Computed values

| Crystal | Method | net atomic charge of Sn in the product from Hirshfeld population analysis [e] | net atomic charge of Si in the product from Hirshfeld population analysis [e] |
|---|---|---|---|
| insertion channel of the gas-phase SiHCl + SnCl2 reaction leading to Sn(SiHCl2)Cl | ωB97X-D3(BJ) | 0.34 | 0.19 |